Q: What does RPBE give for an Al adatom on Zn(0001) (remark: the same calculation in r2SCAN+rVV10 missed its lab check on barriers; the search for paths was incomplete; a saddle lies slightly off the traced path)?
A: The hopping diffusion barrier E_hop along the lowest-barrier direction is 0.019 eV and the adatom–surface atom exchange barrier, Eex is 0.406 eV.

Q: What does r2SCAN give for a Zn atom (with a share of the trapped electrons; neighbours O at 1.98, 2.00 and 2.12 Å; nearest metal Ga at 2.47 Å; 1.71 Å from the defect) at an O vacancy (charge 0; the missing O was bonded to 1 In, 2 Ga and 1 Zn; nearest metals Ga at 1.5 Å, Zn at 1.7 Å, Ga at 2.3 Å, In at 2.3 Å and Ga at 3.5 Å) in amorphous mixed oxide of indium, gallium and zinc in the atomic proportions 1:4:1 (remark: not checked against measurements; a learned potential made the glass; with the core hole its sign may differ)?
A: The Zn 1s binding energy shift without final-state effects, relative to the Zn average in the defect-free film is 0.27 eV and the ΔEB(Zn 1s, initial state) with respect to the same site in the defect-free cell is 0.60 eV.